RPBE run on titanium cluster (n = 5) on a bare TaC(100) substrate, adsorption only, no surface reaction (remark: the same calculation in r2SCAN+rVV10 missed its lab check) finished: energy of the heaped or upright form less the flat-lying form = 0.13 eV
DD-PBE0 on HSE06 geometries run on 4H-SiC, Fe_Si, 4H polytype, charge state 0, S = 2, hexagonal Si site, approximately Cs symmetry finished: net spin on all the C atoms = 0.29 electrons, net spin on all the Fe atoms = 3.44 electrons, net spin on all the Si atoms = 0.26 electrons